LAK on r2SCAN geometries gives an In atom (bonded to 5 O at 2.09 to 2.24 Å) in amorphous InGaZnO4 (defect-free, quenched sample 1) (remark: such values missed their lab check, which had only other elements; a learned potential made the glass) a quadrupole coupling C_Q of ¹¹⁵In of 313 MHz.
r2SCAN on r2SCAN+rVV10 geometries predicts that an O atom (in C3H9O3Si; bonded to C and O; accepting an H bond from O) of the adsorbed product of the step O-SiMe3* + O3 → O-SiMe2(CH2-OOOH)* (earlier: SiMe3(NMe2) binds at O-H and loses NMe2 as HNMe2) on hydroxylated α-cristobalite SiO2(101) (single silanols, 4.9 OH/nm²) (surface coverage 0.61 nm⁻²) (remark: the product may have lower forms) has a Bader charge of O (ground state) of -0.60 e, a Bader charge of O (with the core hole, counting its charge) of -0.34 e and an adsorbate's gain of Bader electrons with the core hole (which overstates the charge transfer) of 0.08.